Computed values

ordered Hf0.5Zr0.5O2 (Pc), La_Hf, spin magnetic moments of 3 and 2 μB in charge states +2 and +1, respectively; HISS (remark: the same atoms are lower as another defect; the spin is unsure; the host itself traps this carrier about as well; this method missed its lab check); (+/2+) defect level above the top of the valence band 0.92 eV; (+/2+) defect level below the bottom of the conduction band 5.57 eV
3C-silicon carbide (F-43m), B_C, spin magnetic moments of 2 and 1 μB in charge states +1 and 0, respectively; HSE; (0/+) defect level above the top of the valence band 0.17 eV; (0/+) defect level below the bottom of the conduction band 2.06 eV
orthorhombic hafnia (Pca21), W_Hf, spin magnetic moments of 0 and 1 μB in charge states +2 and +1, respectively; DD-r2SCAN; (+/2+) defect level above the top of the valence band 3.30 eV; (+/2+) defect level below the bottom of the conduction band 3.57 eV
gallium(III) nitride, (Fe_Ga + O_N) complex, most stable configuration of each charge state; HSE (remark: not checked against measurements); (0/+) defect level above the top of the valence band 1.92 eV; pressure coefficient of the (+1/0) transition level relative to the valence band maximum 7 meV/GPa; d(EC − ET)/dp, +1/0 level 31 meV/GPa